Gd2AlGe2 [C2/c] | PBE+U | magnetization M: 2.96 Bohr magnetons per atom
NiCoRu$_{2}$Si$_{8}$ [P4mm], pressure: 3 GPa | PET-OMat-S (machine-learned potential) | mean atomic volume: 13.9 Å³/atom
SSeTe₆V₄ [P3m1] | rev-vdW-DF2 | mean atomic volume: 23.5 Å³/atom
FeCo [Cmmm], +0.75% [001] uniaxial strain | PBEsol | magnetization M: 2.16 Bohr magnetons per atom; vs experimental value: unstrained FeCo (CsCl type (B2), Pm-3m): saturation moment per atom 2.35 μB (atomically ordered)